Simulation summary

| formula | symmetry | method | position of the A absorption band of Bi³⁺ [eV] |
|---|---|---|---|
| K3ScBr6 | No. 14 | r2SCAN with spin-orbit coupling, ΔSCF scaled to measurement | 3.27 |